Computed values

Q: What does HSE06 give for the point defect C(O) in HfZrO4 (HZO) [Pc, monoclinic] (on the O sublattice with 2 Hf and 2 Zr neighbours, average bond length 2.19 Å, total magnetization 1 μB for q = +3 and 0 μB for q = +2) (remark: it has rearranged away from the named sites; the host also self-traps holes; such barriers missed their lab check, and real ones can be far lower)?
A: The classical activation energy for hole capture at charge +2, from the CC diagram is 0.73 eV and the Eb (Marcus), hole capture, q = +2 is 0.74 eV.

Q: What does HSE06 give for a vanadium dopant on a Ti site in anatase titania (M_tot = 0 μ_B at q = +1, M_tot = 1 μ_B at q = 0) (remark: the carrier changes its orbital on the way; from an extrapolated curve; such barriers missed their lab check, and real ones can be far lower)?
A: The ΔEb for electron capture, q = +1 (classical, from potential energy curves along the configuration coordinate) is 0.05 eV.

Q: What does DD-r2SCAN give for C on O's site next to interstitial H in beta-Ga2O3 [C2/m] (on the O site with 3 Ga neighbours at a mean 1.91 Å, net spin 1 μB at charge +2 and 0 μB at charge +1, in a metastable form at charge +1) (remark: it has rearranged away from the named sites; one charge is never the lowest (negative U); the host also self-traps holes; such barriers missed their lab check, and real ones can be far lower)?
A: The classical activation energy for hole capture at charge +1, from the CC diagram is 0.55 eV and the Eb (Marcus), hole capture, q = +1 is 0.10 eV.

Task: estimate the r2SCAN result for Ga on Al's site next to a vacancy of N in wurtzite AlN [P63mc] (net spin 1 μB at charge +2 and 0 μB at charge +1) (remark: such barriers missed their lab check, and real ones can be far lower).
Answer: classical activation energy for hole capture at charge +1, from the CC diagram 0.13 eV and Eb (Marcus), hole capture, q = +1 0.13 eV

Q: What does r2SCAN give for a nearest-neighbor Si(Hf)–Si(Hf) pair in m-hafnia (M_tot = 1 μ_B at q = +1, M_tot = 0 μ_B at q = 0) (remark: the host also self-traps holes; from an extrapolated curve; such barriers missed their lab check, and real ones can be far lower)?
A: The classical activation energy for hole capture at charge 0, from the CC diagram is 0.15 eV and the Eb (Marcus), hole capture, q = 0 is 0.18 eV.

Q: What does HISS give for a nearest-neighbor H(i)–F(O) pair in alpha-quartz silicon dioxide [P3_221, trigonal] (M_tot = 1 μ_B at q = -1, M_tot = 0 μ_B at q = -2) (remark: it has rearranged away from the named sites; one charge is never the lowest (negative U); the pair isn't bound at some charges; one vibration describes it poorly; such barriers missed their lab check, and real ones can be far lower)?
A: The ΔEb for electron capture, q = -1 (classical, from potential energy curves along the configuration coordinate) is 0.02 eV and the Marcus-theory energy barrier to electron capture, initial charge -1 is 0.00 eV.

Task: estimate the HISS result for interstitial O in MgO [Fm-3m] (net spin 1 μB at charge -1 and 0 μB at charge -2) (remark: one charge is never the lowest (negative U); one vibration describes it poorly; such barriers missed their lab check, and real ones can be far lower).
Answer: ΔEb for electron capture, q = -1 (classical, from potential energy curves along the configuration coordinate) 0.03 eV, Marcus-theory energy barrier to electron capture, initial charge -1 0.01 eV and Eb (Marcus), hole capture, q = -2 0.56 eV

Task: estimate the r2SCAN result for a nearest-neighbor v(Ga)–Sc(Ga) pair in GaN (gallium(III) nitride) (M_tot = 2 μ_B at q = -1, M_tot = 1 μ_B at q = -2) (remark: the carrier moves to other atoms on the way, and a lower barrier may exist; such barriers missed their lab check, and real ones can be far lower).
Answer: ΔEb for electron capture, q = -1 (classical, from potential energy curves along the configuration coordinate) 0.51 eV and Marcus-theory energy barrier to electron capture, initial charge -1 0.28 eV

Task: estimate the r2SCAN result for a nearest-neighbor O(i)–Si(C) pair in 4H-silicon carbide (cubic-like C lattice site (k), N↑ − N↓ = 0 at charge +2 and 1 at charge +1 (moments in μB), local-minimum but not lowest-energy structure at charge +2) (remark: one charge is never the lowest (negative U); such barriers missed their lab check, and real ones can be far lower).
Answer: classical activation energy for hole capture at charge +1, from the CC diagram 0.02 eV and Eb (Marcus), hole capture, q = +1 0.00 eV

Q: What does HISS give for the point defect Sb(Hf) in zircon-type hafnium orthosilicate (M_tot = 1 μ_B at q = -4, M_tot = 0 μ_B at q = -5) (remark: one charge is never the lowest (negative U); it has rearranged away from the named sites; an unsure charge correction; such barriers missed their lab check, and real ones can be far lower)?
A: The ΔEb for electron capture, q = -4 (classical, from potential energy curves along the configuration coordinate) is 0.02 eV and the Marcus-theory energy barrier to electron capture, initial charge -4 is 0.02 eV.

Q: What does HISS give for the point defect As(O) in monoclinic zirconium dioxide [P2_1/c, monoclinic] (O site with Zr coordination number 4 and average bond distance 2.21 Å, supercell moment 1 μB for charge +4, 0 μB for charge +3) (remark: it has rearranged away from the named sites; one charge is never the lowest (negative U); the host also self-traps holes; such barriers missed their lab check, and real ones can be far lower)?
A: The classical activation energy for hole capture at charge +3, from the CC diagram is 0.43 eV and the Eb (Marcus), hole capture, q = +3 is 0.38 eV.

Task: estimate the r2SCAN result for the point defect Cr(La) in hexagonal lanthana [P-3m1, trigonal] (M_tot = 1 μ_B at q = +4, M_tot = 0 μ_B at q = +3) (remark: one charge would lose its carrier to a band; the host also self-traps holes; from an extrapolated curve; such barriers missed their lab check, and real ones can be far lower).
Answer: classical activation energy for hole capture at charge +3, from the CC diagram 0.35 eV and Eb (Marcus), hole capture, q = +3 0.36 eV